At the r²SCAN with HSE06 band edges level, a Se<sub>Te</sub> center in Nb<sub>3</sub>Sb<sub>2</sub>Te<sub>5</sub> (#217) (8c site (0.34, 0.34, 0.34), most favorable growth conditions for this defect) shows a formation energy with Fermi level in mid gap of 0.48 eV.

At the r²SCAN+rVV10 with HSE06 band edges level, a Fe<sub>In</sub> center in ordered In<sub>0.5</sub>Al<sub>0.5</sub>As (#160) (growth conditions most conducive to defect formation) shows a formation energy with Fermi level in mid gap of 0.91 eV.

According to r²SCAN+rVV10 with HSE06 band edges, a Pr<sub>Cd</sub> center in CsCdBr<sub>3</sub> (#194) (growth conditions most conducive to defect formation) has a formation energy with Fermi level in mid gap of 0.17 eV.

At the r²SCAN with HSE06 band edges level, As vacancy in Zn2Ge2AsP3 (C2) (in the growth that favours it most) (remark: further charges may be stable) shows a formation energy with Fermi level in mid gap of 1.50 eV.

According to r²SCAN with HSE06 band edges, interstitial Al in Y4Al2O9 (P21/c) (in the growth that favours it most) (remark: further charges may be stable) has a formation energy with Fermi level in mid gap of -1.76 eV.

At the r²SCAN with HSE06 band edges level, a N<sub>O</sub> center in SrTe<sub>3</sub>O<sub>8</sub> (#84) (Wyckoff site 4j, x = 0.32, y = 0.95, z = 0, optimal growth conditions for forming the defect) (remark: further charges may be stable) shows a formation energy with Fermi level in mid gap of 3.71 eV.

At the r²SCAN with HSE06 band edges level, a Cd<sub>Mg</sub> center in ordered Mg<sub>0.8</sub>Cd<sub>0.2</sub>S (#119) (Wyck. 4e, frac. coords 0 0 0.2, defect's lowest-energy growth limit) shows a formation energy with Fermi level in mid gap of -0.02 eV.

At the r²SCAN+rVV10 with HSE06 band edges level, Te on Zn's site in ZnMoTeO6 (P21212) (in the growth that favours it most) (remark: further charges may be stable) shows a formation energy with Fermi level in mid gap of 0.71 eV.

According to r²SCAN+rVV10 with HSE06 band edges, a V<sub>Se</sub> center in ordered W<sub>0.75</sub>Mo<sub>0.25</sub>Se<sub>2</sub> (#187) (2h (1/3, 2/3, z) site with z = 0.44, growth conditions minimizing the defect formation energy) has a formation energy with Fermi level in mid gap of 2.16 eV.

According to r²SCAN with HSE06 band edges, C on Si's site in Ir3Si5 (P21/c) (site 4e at 0.45 0.22 0.31, in the growth that favours it most) (remark: further charges may be stable) has a formation energy with Fermi level in mid gap of 3.50 eV.

According to r²SCAN with HSE06 band edges, a H<sub>i</sub> center in rhombohedral YOF (growth conditions most conducive to defect formation) has a formation energy with Fermi level in mid gap of 1.51 eV.

According to r²SCAN+rVV10 with HSE06 band edges, a Cl<sub>Te</sub> center in ZnTe (growth conditions most conducive to defect formation) (remark: further charges may be stable) has a formation energy with Fermi level in mid gap of 1.16 eV.

According to r²SCAN+rVV10 with HSE06 band edges, an In<sub>Cd</sub> center in ordered CdTe<sub>0.75</sub>Se<sub>0.25</sub> (#215) (growth conditions most conducive to defect formation) has a formation energy with Fermi level in mid gap of -0.13 eV.

At the r²SCAN+rVV10 with HSE06 band edges level, a Sb<sub>Se</sub> center in In<sub>6</sub>Se<sub>7</sub> (#11) (Wyck. 2e, frac. coords 0.24 0.25 0.23, defect's lowest-energy growth limit) shows a formation energy with Fermi level in mid gap of 0.63 eV.

According to r²SCAN with HSE06 band edges, Bi on Pb's site in Pb2NbO2(SeO3)2Cl (P21) (site 2a at 0.31 0.45 0.52, in the growth that favours it most) (remark: further charges may be stable) has a formation energy with Fermi level in mid gap of 0.03 eV.

At the r²SCAN+rVV10 with HSE06 band edges level, Si on Te's site in Al2SiTe (I-42d) (in the growth that favours it most) shows a formation energy with Fermi level in mid gap of 1.54 eV.

At the r²SCAN with HSE06 band edges level, an Y<sub>Ca</sub> center in tuite (Ca<sub>3</sub>(PO<sub>4</sub>)<sub>2</sub>) (3a position (0, 0, 0), optimal growth conditions for forming this defect) (remark: further charges may be stable) shows a formation energy with Fermi level in mid gap of 0.06 eV.

According to r²SCAN with HSE06 band edges, K vacancy in K2Ag4S3 (C2/m) (site 4i at 0.17 0 0.34, in the growth that favours it most) has a formation energy with Fermi level in mid gap of 0.59 eV.

According to r²SCAN with HSE06 band edges, a Nd<sub>Sr</sub> center in SrCuScSe<sub>2</sub>S (#63) (growth conditions most conducive to defect formation) (remark: further charges may be stable) has a formation energy with Fermi level in mid gap of 0.23 eV.

At the r²SCAN with HSE06 band edges level, V on Ca's site in Ca3SiO (Pnma) (site 4c at -0.0 0.25 0.04, in the growth that favours it most) shows a formation energy with Fermi level in mid gap of 1.96 eV.

According to r²SCAN with HSE06 band edges, an O<sub>i</sub> center in paralstonite BaCa(CO<sub>3</sub>)<sub>2</sub> (growth conditions most conducive to defect formation) has a formation energy with Fermi level in mid gap of 2.12 eV.

At the r²SCAN with HSE06 band edges level, Li on Be's site in Be2GeSiP4 (I-4) (site 2c at 0 0.5 0.25, in the growth that favours it most) shows a formation energy with Fermi level in mid gap of 1.05 eV.

According to r²SCAN with HSE06 band edges, a V<sub>Y</sub> center in LuYO<sub>2</sub>(O<sub>2</sub>) (#8) (μ<sub>i</sub> fixed by the host's decomposition phases) (remark: further charges may be stable) has a formation energy with Fermi level in mid gap of 0.34 eV.

According to r²SCAN with HSE06 band edges, an Y<sub>i</sub> center in La<sub>3</sub>YO<sub>6</sub> (#148) (growth conditions most conducive to defect formation) (remark: further charges may be stable) has a formation energy with Fermi level in mid gap of -1.52 eV.